Computed values

Calculations on Cu(CF3C(O)CC(CF3)O)(hfac) adsorbed on Al/Cu-terminated η2-CuAl(001) (axes b < c < a) (hfac: hexafluoroacetylacetonate) with rev-vdW-DF2 (remark: some starts fell apart, so it may be short-lived) yield a shortest Cu(adsorbate)–Cu(surface) bond length of 2.46 angstrom, a shortest Cu–Al bond length between adsorbate and surface of 2.49 angstrom, a shortest O–Al bond length between adsorbate and surface of 1.77 angstrom, a shortest C–Al bond length between adsorbate and surface of 2.05 angstrom, a max. Cu-O bond length (adsorbate) of 2.10 angstrom and a max. O-C bond length (adsorbate) of 1.42 angstrom.